DFT results

Formula & Symmetry & Case & Theory & Remark & Result \\
\hline
Sr$_2$Bi$_2$Te$_5$ & P$\bar{3}$m1 & - & r²SCAN+rVV10 & - & vibrational free energy at 50 K 15 meV atom⁻¹; vibrational free energy at 100 K 6 meV atom⁻¹; vibrational free energy at 200 K -26 meV atom⁻¹; vibrational free energy at 298 K -70 meV atom⁻¹; vibrational free energy at 600 K -251 meV atom⁻¹; vibrational free energy at 1000 K -551 meV atom⁻¹ \\
SrZrSi2O7 & C2 & - & r2SCAN meta-GGA & signs depend on the cell's orientation & SHG coefficient d$_{22}$ -1.74 pm/V; SHG coefficient d$_{14}$ -1.46 pm/V; SHG coefficient d$_{23}$ 0.74 pm/V; SHG coefficient d$_{16}$ 0.30 pm/V \\
Sb$_2$TeS$_2$ & R3m & - & r²SCAN+rVV10 and r²SCAN & - & stiffness matrix element C$_{11}$ 91.0 GPa; stiffness matrix element C$_{12}$ 31.3 GPa; stiffness matrix element C$_{13}$ 19.9 GPa; stiffness matrix element C$_{33}$ 38.8 GPa; stiffness matrix element C$_{44}$ 17.7 GPa; stiffness matrix element C$_{14}$ -9.3 GPa \\
Ba$_2$TiSnO$_6$ & Fm$\bar{3}$m & free carriers (electrons) & r²SCAN + spin-orbit coupling & - & Seebeck coefficient at 600 K and a carrier concentration of 1e+18 cm⁻³ -860 μV/K; Seebeck coefficient at 600 K and a carrier concentration of 1e+19 cm⁻³ -662 μV/K; Seebeck coefficient at 600 K and a carrier concentration of 1e+20 cm⁻³ -464 μV/K; Seebeck coefficient at 600 K and a carrier concentration of 1e+21 cm⁻³ -267 μV/K \\
BaGeSi$_3$O$_9$ & P$\bar{6}$c2 & free carriers (electrons) & HSE06 + spin-orbit coupling & - & Seebeck coefficient at 900 K and a carrier concentration of 1e+18 cm⁻³ -557 μV/K; Seebeck coefficient at 900 K and a carrier concentration of 1e+19 cm⁻³ -360 μV/K; Seebeck coefficient at 900 K and a carrier concentration of 1e+20 cm⁻³ -176 μV/K \\
YRh$_2$Si & P6$_3$/mmc & - & r2SCAN meta-GGA & - & phonon energy at which the cumulative resistivity at 77 K reaches 50% of its total 12 meV \\
Ca$_2$BrClF$_2$ & P4mm & 600 K & r²SCAN+rVV10 & - & 100 × F$_{cubic}$/F$_{harmonic}$ at classical thermal displacements 24; percent of heat-carrying phonon scattering due to four-phonon processes 15; percentage of lattice thermal conductivity from wave-like tunnelling 17 \\
SrMgSi & Pnma & - & r2SCAN meta-GGA & - & average second-order on-site IFC of Sr atoms 68 N/m; average second-order on-site IFC of Mg atoms 68 N/m; average second-order on-site IFC of Si atoms 80 N/m \\
Sr$_3$CaPtO$_6$ & R$\bar{3}$c & holes & HSE06 + spin-orbit coupling & The holes are so heavy that they may hop rather than move in bands, which the calculation assumes & Seebeck coefficient at 900 K and a carrier concentration of 1e+18 cm⁻³ 798 μV/K; Seebeck coefficient at 900 K and a carrier concentration of 1e+19 cm⁻³ 600 μV/K; Seebeck coefficient at 900 K and a carrier concentration of 1e+20 cm⁻³ 401 μV/K; Seebeck coefficient at 900 K and a carrier concentration of 1e+21 cm⁻³ 199 μV/K \\
YScGe2O7 & C2 & - & r2SCAN meta-GGA & - & formation energy relative to the convex hull 7 meV atom⁻¹; cohesive energy 6.06 eV per atom; crystal density 4.51 g/cc \\
W$_2$MoSe$_4$S$_2$ & P3m1 & free carriers (electrons) & r²SCAN + spin-orbit coupling & The undoped crystal's own electrons and holes change the coefficient by 10 μV/K or more up to 10¹⁸ per cm³ at 600 K and up to 10¹⁹ at 900 K, and the second set's often at heavier doping and lower temperature too. Those values hang on the gap, and on giving electrons and holes the same relaxation time. r2SCAN usually makes a gap too narrow. HSE06 gives these bands a gap of 0.84 eV & Seebeck coefficient at 600 K and a carrier concentration of 1e+18 cm⁻³ -511 μV/K; Seebeck coefficient at 600 K and a carrier concentration of 1e+19 cm⁻³ -329 μV/K; Seebeck coefficient at 600 K and a carrier concentration of 1e+20 cm⁻³ -137 μV/K; Seebeck coefficient at 600 K and a carrier concentration of 1e+21 cm⁻³ -64 μV/K \\
Nb$_3$O$_5$ & Cc & - & PBEsol+U & - & total (electronic + ionic) dielectric constant 15.1 \\